gaseous ReCl6 by ωB97M-V//PBE0-D3(BJ) (remark: spin-orbit coupling is treated only roughly) → ground-state spin multiplicity 2
gas-phase reaction TaCl2(NMe2)3 → TaCl(NMe2)3 + Cl by CCSD(T)//PBE0-D3(BJ) → bond dissociation enthalpy at 298 K 408.8 kJ/mol
the reaction Al(C2H5)3* + RuCl4* → Al(C2H5)3Cl* + RuCl3* on Al-terminated RuAl(100) by harmonic transition-state theory on optB88-vdW//rev-vdW-DF2 (remark: the same calculation in rev-vdW-DF2 missed its lab check on barriers; a pose with a barely broken bond is lower; a bond is so stretched that an adsorbate may be little more than its pieces; close to its periodic image, so may depend on the cell's size; only an estimate, as no saddle converged) → log10 of the backward rate constant in s⁻¹ (300 °C, per site at unit coverages) 7.1
otherwise H-saturated Si(001)(2×1), reaction SiH2Cl2(g) → SiH2Cl* + Cl* (dissociative adsorption; SiH2Cl goes to the C atom and Cl to the Si atom) at the two atoms of one dimer (bare Si and bare C), surface supercell of 2.36 nm² by RPBE//r2SCAN+rVV10 (remark: not checked against measurements) → adsorption energy before reaction (negative if bound) 0.34 eV, reaction energy (from the separated reactants to the product) -1.35 eV
hydroxylated m-ZrO2(-111) surface (4.5 bridging OH/nm²), reaction [C4H10O3P]H* + Ru(EtCp)2 → [C4H10O3P]Ru(EtCp)* + EtCpH (Ru(EtCp)2 = bis(ethylcyclopentadienyl)ruthenium) at a full inhibitor layer of butylphosphonic acid (bound by BuPO3H2 + OH* → PC4H10O3* + H2O; 4.5 per nm²), lateral cell area 1.33 nm², under 10 Pa of gas by transition-state theory on r2SCAN+rVV10 (remark: not checked against measurements; the reference layer relaxed to a lower form; with estimated vibrations) → log10 of the rate constant of desorption of the gaseous product in s⁻¹ (250 °C) 6.7, log10 of the reaction probability per collision (250 °C) -27.5
an isolated pair of neutral Ne and In atoms, lowest electronic state found, relative to the separate atoms by scalar-relativistic PBE0 (remark: not checked against measurements) → interaction energy (3 Å apart) 0.030 eV
MoSi2 (I4/mmm), free-standing (110) slab, 1.13 nm thick,, 5-layer slab at 300 K, current in the [1-10] direction by PBEsol on rescaled r2SCAN geometries (remark: not checked against measurements) → ballistic conductance per width 5.93 G₀/nm, ballistic conductance per cross-sectional area 0.407 ×10¹⁵ S/m², ratio to the bulk's ballistic conductance per area 3.34, ratio to the bulk's conductivity (at the same constant relaxation time) 2.42
gaseous AlMe2(CF3)⁻, doublet, anion of: dimethyl(trifluoromethyl)aluminium by ωB97X-D3(BJ) → Hirshfeld charge on the Al atom 0.10 e, Hirshfeld charge on each methyl ligand -0.33 e, Hirshfeld charge on the trifluoromethyl ligand -0.45 e, Hirshfeld spin population on the Al atom 0.77, Hirshfeld spin population on each methyl ligand 0.08, Hirshfeld spin population on the trifluoromethyl ligand 0.07